compound  symmetry  case  theory  remark  result
Ga2O3  C2/m  β-gallia-type structure, axes b < c < a, β = 104°, in shear on (100) along [00-1], other stresses relaxed  RPBE  not checked against measurements  engineering shear strain at peak shear stress 17.5 %
aqueous half-reaction [Sn(C6H4O2)(OH)2(H2O)2] + 2 H⁺ + 2 e⁻ ⇌ [Sn(C6H4O2)(H2O)2] + 2 H2O  -  ligand, in any protonation state: catecholate  DLPNO-CCSD(T)/CBS//B3LYP-D4 plus ωB97M-V/SMD solvation with no outer waters  the same calculation in ωB97M-V/SMD missed its lab check; the method's mean absolute error on like measurements is 0.29 V  standard reduction potential vs. SHE 0.28 V
conversion of the ring species cyclo[CH2CH2CH2CH2CH2]* to cyclo[CH2CH2CH2CH2CH]* with release of H* onto Rh(111)  -  -  rev-vdW-DF2  this method missed its lab check  activation energy from the adsorbed reactant 0.60 eV; ETS − E(gas-phase reactant) -0.04 eV
gas-phase EI fragmentation pathway ZrF(OH) + e⁻ → [ZrF]⁺ + OH + 2e⁻  -  -  CCSD(T)//ωB97X-D3(BJ)  not checked against measurements; a ground state's spin is unsure  thermodynamic threshold (T = 0 K) 12.29 eV
monoclinic HfO2  P21/c  Cu on Hf's site, net spin 2 μB at charge -1 and 1 μB at charge -2, in a metastable form at charge -1  DD-r2SCAN  -  charge-state transition level (-2/-1) referenced to the VBM 1.78 eV; charge-state transition level (-2/-1) under the CBM 4.80 eV
the reaction Si2H6* + Br* → SiH3SiH2* + HBr* on Si-terminated NbSi2(10-12)  -  -  optB88-vdW//rev-vdW-DF2  not checked against measurements  surface reaction energy ΔE, each adsorbate in its own cell 0.95 eV
gas-phase DEA channel VO(NH2)3 + e⁻ → VO(NH2)2 + NH2⁻  -  -  B2GP-PLYP-D3(BJ)//ωB97X-D3(BJ)  not checked against measurements  thermodynamic threshold (T = 0 K) 2.81 eV
cubic ScAl  Pm-3m  Al vacancy defect (Vac_Al)  RPBE + transition-state theory with r2SCAN vibrations  the same calculation in r2SCAN missed its lab check on diffusion in compounds  base-10 logarithm of the defect diffusivity in cm²/s at 300 °C -15.1
gas-phase dissociative electron attachment e⁻ + AsMe → As + CH3⁻  -  -  CCSD(T)//ωB97X-D3(BJ)  not checked against measurements  thermodynamic threshold (T = 0 K) 2.20 eV
SiCH3(a) + H(a) → CH4(a) + Si(a) on Mo(110)  -  -  RPBE//rev-vdW-DF2  not checked against measurements  surface reaction energy ΔE, each adsorbate in its own cell 0.67 eV
interstitial O in amorphous InGaZnO4 of low density (5.53 g/cm³)  -  at a site where it rests at charge 0 as a peroxide ion, with O bonded to Ga at 1.87 Å, Zn at 1.95 Å, and O bonded to Zn at 1.96 Å, Zn at 2.19 Å  HSE06  a learned potential made the glass; not checked against measurements, and a related check on crystals missed; one site in one model; includes a lasting rearrangement of the glass  charge-state transition level (-2/0) referenced to the VBM 1.56 eV
polar orthorhombic (Pca21) Hf0.5Zr0.5O2 with La on 3.12% of the cation sites, Sc on 3.12% of the cation sites and compensating vacancies on 1.56% of the O sites  -  stress-free, one quasi-random Hf15Zr15LaScO63 cell  r2SCAN+rVV10  -  volumetric mass density 8.056 g cm⁻³; effective polar phonon frequency 302 1/cm
amorphous multicomponent oxide with In, Ga and Zn cations in a mole ratio of 3:2:1  -  O atom (neighbours Ga at 1.89 Å (which has 3 O), Zn at 1.93 Å (4 O), In at 2.11 Å (5 O); 3.18 Å from the defect) at an O vacancy (charge 0; the missing O was bonded to 2 In, 1 Ga and 1 Zn; nearest metals Zn at 1.7 Å, Ga at 1.7 Å, In at 2.6 Å, In at 3.0 Å and In at 3.7 Å)  HSE06 ΔSCF on r2SCAN geometries  not checked against measurements; a learned potential made the glass  O 1s BE shift vs. mean O BE of the defect-free film -0.63 eV
β-Si3N4(0001) slab terminated by 6.0 NH2 and 6.0 NH per square nanometer of surface  -  surface N atom (bonded to H and Si, and to Si of the adsorbate; donating an H bond to N; level with the adsorbate-free surface's top heavy atom) beside the adsorbed product of the step N-H* + SiH2Cl2 → N-SiH2Cl* + HCl, adsorption density 0.67 nm⁻²  r2SCAN+rVV10  the product may have lower forms  bond length d(N-H) 1.03 Å; bond length d(N-Si) 1.74 Å; bond length between surface N and adsorbate Si 1.68 Å; H···acceptor distance of the hydrogen bond donated to N 1.94 Å
vacancy-compensated Ba-doped HfO2 (monoclinic, P21/c) with 3.12% Ba on cation sites and 1.56% vacancies on O sites  -  polar-phase (001) in-plane lattice, ε∥ = -3%, this phase in its lowest-energy epitaxial orientation, single quasirandom Hf31BaO63 supercell  LDA  not checked against measurements  average clamped static dielectric constant 16.8; out-of-plane static permittivity at fixed strain, long axis along the film normal and twofold axis in plane 14.8; mean optical dielectric constant 5.05; smallest principal component of the clamped static dielectric tensor 14.4; intermediate principal static dielectric constant (strain-clamped) 17.6; largest principal static εr at constant strain 18.3
isolated neutral P–Ba diatomic system  -  lowest-energy state found, with respect to the isolated atoms  scalar-relativistic Hartree-Fock  not checked against measurements  E_int at R = 1.2 Å 81.29 eV; E_int at R = 1.3 Å 55.56 eV; E_int at R = 1.4 Å 37.66 eV; E_int at R = 1.5 Å 25.54 eV; E_int at R = 1.6 Å 17.44 eV; E_int at R = 1.8 Å 8.092 eV